DFT results

| compound | system | functional | remark | shortest bond from adsorbate H to surface Ir [Å] | largest change in C-H bond length on adsorption [Å] | largest change in Ta-N bond length on adsorption [Å] | largest change in C-N bond length on adsorption [Å] |
|---|---|---|---|---|---|---|---|
| Ta(NMe2)5 adsorbed on Ir(111), with a quarter layer of O in fcc hollows (2×2) | coverage 0.98 per nm², intact | r2SCAN+rVV10 | at best metastable, as a reacted form is lower in r2SCAN+rVV10 | 1.85 | 0.096 | 0.049 | -0.046 |